At the DFT-PBE level, a neutral Cd-on-Te antisite in zinc-blende CdTe (F-43m) (32-atom cell) (remark: doubtful: the moment doesn't fit the electron count, so bands are partly filled on this k-mesh) shows a calculated widest gap near the Fermi level of 0.927 eV and a calculated gap between filled and empty levels of 0.000 eV. As measured, undoped CdTe (F-43m) has a band gap of 1.5 eV (bulk).
At the PBE0@PBE level, a neutral Zn-on-Mg antisite (site 2 of 2) in MgZnO2 (P3m1) (32-atom cell) shows a calculated widest gap near the Fermi level of 3.931 eV and a calculated gap between filled and empty levels of 3.931 eV. Experimentally, Mg0.5Zn0.5O (alloy) has a band gap of 4.5 eV (film).